Computed values

Calculations on the otherwise clean, siloxane-terminated (0001) surface of α-quartz SiO2 at an adsorbed HCl coverage of 2.8 nm⁻² (1.44 nm² surface cell) with RPBE//r2SCAN+rVV10 (remark: a rebuilt layer, which a real surface needn't reach) yield a shift of the vacuum level from the unmodified surface (against the potential deep in the slab) of -0.08 eV.